DFT results

DFT-PBE run on B2 osmium monosilicide, [110], [001] shear strain component = +4.5% finished: lowest zone-center optical phonon frequency (negative if imaginary) = 178.6 cm-1
DFT-PBEsol run on cubic KCdF3 (Pm-3m) finished: lowest zone-center optical phonon frequency (negative if imaginary) = -46.25 cm-1
PET-OMAD-S (machine-learned potential) run on silver(I) selenide (Ag2Se) (Fm-3m), (001) biaxial strain, ε = +2.4% finished: lowest zone-center optical phonon frequency (negative if imaginary) = 63.10 cm-1
PET-OMat-S (machine-learned potential) run on CuAu-type copper indium selenide, under uniaxial strain of +3% in the [001] direction finished: lowest zone-center optical phonon frequency (negative if imaginary) = 50.97 cm-1
PET-OMAD-S (machine-learned potential) run on Ni2PAs (P-6m2), +2% biaxial strain in the (0001) plane finished: lowest zone-center optical phonon frequency (negative if imaginary) = 112.9 cm-1
PET-OMat-S (machine-learned potential) run on CdGeNSb (P3m1) finished: lowest zone-center optical phonon frequency (negative if imaginary) = 56.16 cm-1
SevenNet-0 (machine-learned potential) run on Al3Sb2As (P3m1) finished: lowest zone-center optical phonon frequency (negative if imaginary) = 50.41 cm-1
Stillinger-Weber (force field) run on Cd3HgZn2Se6 (Cm) finished: lowest zone-center optical phonon frequency (negative if imaginary) = 56.39 cm-1
DFT-PBE run on CdZnSSe (R3m) finished: lowest zone-center optical phonon frequency (negative if imaginary) = 47.64 cm-1
PET-OMAD-S (machine-learned potential) run on AgCuN (P-6m2) finished: lowest zone-center optical phonon frequency (negative if imaginary) = 91.31 cm-1
MACE-MPA-0+D3(BJ) (machine-learned potential) run on LaScAl2O6 (R3) finished: lowest zone-center optical phonon frequency (negative if imaginary) = 153.7 cm-1
DFT-PBE run on monoclinic caustic soda, -3% strain along [100], no Poisson relaxation finished: lowest zone-center optical phonon frequency (negative if imaginary) = -167.4 cm-1, ε∞ (isotropic average) = 2.346, isotropically averaged refractive index n(λ → ∞) = 1.532; vs experiment: unstrained NaOH (orthorhombic, Cmcm): refractive index 1.472 (at 589 nm, greatest principal value)
SevenNet-l3i5 (machine-learned potential) run on Ca2ZrPbO6 (P4/mmm) finished: lowest zone-center optical phonon frequency (negative if imaginary) = -225.4 cm-1
DFT-PBEsol run on wurtzite gallium(III) arsenide (P6_3mc), at 2 GPa finished: lowest zone-center optical phonon frequency (negative if imaginary) = 53.00 cm-1
GFN1-xTB (tight binding) run on ordered Sn0.5Ge0.25Si0.25 (P-4m2), (001) biaxial strain, ε = +1% finished: lowest zone-center optical phonon frequency (negative if imaginary) = 21.35 cm-1
SevenNet-l3i5 (machine-learned potential) run on AuAgZn2 (Fm-3m), (001) biaxial strain, ε = +0.8% finished: lowest zone-center optical phonon frequency (negative if imaginary) = 80.31 cm-1
PET-OMat-S (machine-learned potential) run on CsPbBr2I (P4/mmm), (100) biaxial strain, ε = -0.8% finished: lowest zone-center optical phonon frequency (negative if imaginary) = -25.71 cm-1
PBE+U run on cubic double perovskite Ba2CaMoO6 finished: lowest zone-center optical phonon frequency (negative if imaginary) = -76.47 cm-1
PET-OMat-S (machine-learned potential) run on WTi2ZrN4 (P2/m) finished: lowest zone-center optical phonon frequency (negative if imaginary) = -118.4 cm-1
DFT-PBEsol run on Zn3SeTe2 (I-4m2) finished: lowest zone-center optical phonon frequency (negative if imaginary) = 53.98 cm-1
PET-OMAD-S (machine-learned potential) run on HfSiCSn (Pmm2) finished: lowest zone-center optical phonon frequency (negative if imaginary) = 57.62 cm-1
DFT-PBE run on TaNb2Ru3 (P4/mmm) finished: lowest zone-center optical phonon frequency (negative if imaginary) = -80.07 cm-1
optB86b-vdW run on antifluorite dimagnesium stannide (Fm-3m) finished: lowest zone-center optical phonon frequency (negative if imaginary) = 188.6 cm-1
DFT (r2SCAN) run on L10 AuCu, (001) biaxial strain, ε = -0.5% finished: lowest zone-center optical phonon frequency (negative if imaginary) = 134.1 cm-1